Simulation summary

Crystal	Symmetry	Case	Theory	Remark	Result
rock-salt SnTe	Fm-3m	Si substituting for Sn, 1 in 16	r2SCAN	doubtful: the cells may differ in a second way, such as a distortion that only some of them made, so their differences needn't come from the stated change	length of lattice vector a 6.389 angstrom; mean dopant-site bond length (CN = 6) 3.119 angstrom; relative change in mean atomic volume 0.793 %
PtIn₂	Fm3̄m	Al on the Pt site, substitution level 1/8	PET-OMat-S (machine-learned potential)	-	substitution energy E_sub 1.86 eV
Ca₂Mg₃La	P4/mmm	-	r2SCAN+SOC	-	density of states N(E) averaged over approximately EF ± 0.2 eV 0.945 states/eV per atom
(101)-oriented La₄YSn₃ surface	I4/mcm	13.9 Å thick film	vdW-DF	-	density of states N(E) averaged over approximately EF ± 0.2 eV 1.221 states/eV per atom
Mg₅Rh₄Ga₂	P1̄	-	v2-sregTM	-	density of states N(E) averaged over approximately EF ± 0.4 eV 0.273 states/eV per atom
BaPt₂Cu₃	P6/mmm	-	SG4	-	cell volume per atom 17.3 A^3/atom
HfSn₂S₃Se₃	-	atomically thin sheet	HISS	doubtful	electron affinity χ 5.31 eV
TiNbSi₄	F222	-	PET-OMAD-S (machine-learned potential)	-	cell volume per atom 14.1 A^3/atom
Mo₄S₆TeSe	P1	-	rev-vdW-DF2	-	effective mass of electrons 0.69 m0
Y₆AsSe₅	C2/m	neutral Se vacancy (site 2 of 3), 36-site supercell, all Δμ = 0 relative to the elemental phases	r2SCAN	-	energy of formation 4.39 eV
(110)-oriented TiNb surface	I4/mmm	8.2 Å thick film	vdW-DF2	doubtful: it includes the strain energy of another functional's geometry	E_surf 1.64 J m⁻²
NaCuBrI	P3m1	(11-20) surface, 4.3 Å film	HSE06	-	calculated direct band gap 3.755 eV
FeCo5	-	(010) film, about 10 Å thick, with Pt for the outermost Co	vdW-DF2	-	E_vac − EF 5.24 eV
(110)-oriented Hf₂MnIr surface	P4/mmm	4.5 Å thick film	r2SCAN	-	E_vac − EF 4.06 eV
(110)-oriented Ti₅Co₃Al₂ surface	P4/mmm	8.1 Å thick film	PBEsol	-	mean NN distance 2.520 angstrom; slab thickness d between the centres of the outermost atoms 6.446 angstrom; minimum nearest-neighbour distance 2.315 angstrom
betaII-Li₂FeSiO₄	-	Sb on the Fe site, substitution level 1/4	HSE06	-	net spin magnetisation per cell 11 μB; largest single-site spin moment (m_max) 3.419 μB
CaLaAgSe₃	P2₁/m	-	r2SCAN	doubtful	hole conductivity effective mass (directional harmonic mean) 0.907 m0
TiCu₃	P6₃/mmc	-	optB86b-vdW	doubtful: it includes the strain energy of another functional's geometry	E_form -0.02 eV/atom
Mo₅Ge₃C	P6₃/mcm	neutral C vacancy, 36-site supercell, all Δμ = 0 relative to the elemental phases	TM	doubtful: it includes the strain energy of another functional's geometry	energy of formation 0.66 eV
SnPtS2Se2	Cm	sheet, 1 layer	HSE06+D3	-	calculated direct band gap 2.171 eV
CdIn₂O₄	I4₁/amd	Sn on the Cd site, substitution level 1/4	HSE06	-	calculated largest gap near EF 1.256 eV; calculated occupied-unoccupied gap 0.613 eV
SrIr2Si2	-	(100) film, about 8 Å thick (on the ordered crystal's own axes), with Co for the outermost Ir	HSE06	-	density of states N(E) averaged over approximately EF ± 0.2 eV 0.493 states/eV per atom
NaLi3Mn2Br4Cl4	Pm	-	PBEsol	-	bulk modulus K 22 GPa
Pd2AuCuSn4	-	(10-10) film, about 11 Å thick, with Sb for the outermost Sn	optPBE-vdW	-	density of states N(E) averaged over approximately EF ± 0.2 eV 0.517 states/eV per atom
ZrNb₂Si₂C₅	P3m1	P on the Si site (site 2 of 2), substitution level 1/8	optB86b-vdW	doubtful: it includes the strain energy of another functional's geometry	substitution energy E_sub 1.06 eV
V4AuCuC2	P-6m2	(11-20) surface, 4.3 Å film	HSE06	-	E_vac − EF 4.14 eV
(112̄0)-oriented Mg₂Cd₃S₃Te₂ surface	R3m	4.3 Å thick film	PBEsol	-	E_vac − E_VBM 5.92 eV
Cu₂HgSiSe₂Te₂	Aem2	-	mBJ	-	lowest photon energy hν with α ≥ 10 μm⁻¹ 1.594 eV; optical reflectance for 589 nm light 33.83 %; index of refraction at 589 nm 3.195; k at 589 nm 1.310; index of refraction at 193 nm 2.103; k at 193 nm 1.807
(110)-oriented Pb₂Ti₃O₈ surface	C2/m	10.6 Å thick film	LDA+U	-	E_vac − E_VBM 5.74 eV
(010)-oriented K₂ThAu₂Te₄ surface	C2/m	9.1 Å thick film	MS-B86bl	-	electron affinity χ 3.19 eV
Sc₆Se₅	C2/m	-	r2SCAN	-	E_form -1.62 eV/atom
V₂MnBr₆	C2/m	neutral Br vacancy (next to 3 V), 27-site supercell, all Δμ = 0 relative to the elemental phases	LDA	not the ground state; doubtful: it includes the strain energy of another functional's geometry	energy of formation 4.28 eV